near-interface Cu_In in an a-HfO2/a-In2O3 stack (3.2 Å into the a-In2O3 from interface 1) was studied in HISS (remark: one site in one model; a metastable level in HSE06; includes a wider rearrangement of the stack), where its 0/-1 trap level above the valence band edge of amorphous In2O3 equals 1.53 eV.